First-principles data

Al₅Mo (space group R-3c), jump of one matrix aluminum atom into an adjacent vacant aluminum site, 2.83 Å jump with fractional vector -0.33, -0.67, 0, from the 12c Al site to an equivalent one by GGA-PBEsol (remark: not checked against measurements) -> forward hop barrier 0.42 eV
tantalum trialuminide (space group I4/mmm), jump of one matrix tantalum atom into an adjacent vacant tantalum site, 3.84 Å jump with fractional vector 0, -1, 0, D022 structure by RPBE (remark: not checked against measurements; another atom leaves its site on the way) -> forward hop barrier 7.08 eV
rhodium (space group Fm-3m), Nb solute–vacancy exchange jump into a neighboring Rh site, 2.69 Å jump with fractional vector 0, 0.5, 0.5 by GGA-PBEsol (remark: not checked against measurements) -> forward hop barrier 1.59 eV
Nb3Al (space group Pm-3n), jump of one host Nb atom into a neighboring Nb vacancy, 2.59 Å jump with fractional vector 0.5, 0, 0 by r²SCAN (remark: not checked against measurements; the lattice has imaginary phonons in one or more functionals) -> forward hop barrier 0.30 eV
Zr₄Al₃ (space group P6/mmm), jump of one matrix zirconium atom into an adjacent vacant zirconium site, 2.8 Å jump with fractional vector 0, 0, -0.52, from the 2e Zr site to an equivalent one by r²SCAN (remark: not checked against measurements; not relaxed in its magnetic state) -> forward hop barrier 0.36 eV
titanium disilicide (space group Fddd), jump of one matrix titanium atom into an adjacent vacant titanium site, 3.19 Å jump with fractional vector 0.25, 0.25, -0.25, with a the shortest axis and c the longest by GGA-PBEsol (remark: not checked against measurements) -> forward hop barrier 3.85 eV
copper (space group Fm-3m), Hf solute–vacancy exchange jump into a neighboring Cu site, 2.53 Å jump with fractional vector 0, 0.5, 0.5 by GGA-PBEsol (remark: not checked against measurements; may depend on the cell's size) -> forward hop barrier 0.24 eV
W (space group Im-3m), jump of one solute Ge atom into a neighboring W vacancy, 2.74 Å jump with fractional vector 0.5, 0.5, 0.5 by RPBE (remark: not checked against measurements) -> forward hop barrier 0.10 eV
tantalum (space group Im-3m), Ga solute–vacancy exchange jump into a neighboring Ta site, 2.86 Å jump with fractional vector 0.5, 0.5, 0.5 by GGA-PBEsol (remark: not checked against measurements) -> forward hop barrier 0.52 eV
aluminum (space group Fm-3m), Ir solute–vacancy exchange jump into a neighboring Al site, 2.83 Å jump with fractional vector 0, 0.5, 0.5 by GGA-PBEsol (remark: not checked against measurements) -> forward hop barrier 1.47 eV
silver (space group Fm-3m), Ti solute–vacancy exchange jump into a neighboring Ag site, 2.9 Å jump with fractional vector 0, 0.5, 0.5 by GGA-PBEsol (remark: not checked against measurements; not relaxed in its magnetic state) -> forward hop barrier 0.66 eV
gold (space group Fm-3m), Pd solute–vacancy exchange jump into a neighboring Au site, 2.92 Å jump with fractional vector 0, 0.5, 0.5 by r²SCAN (remark: not checked against measurements) -> forward hop barrier 0.84 eV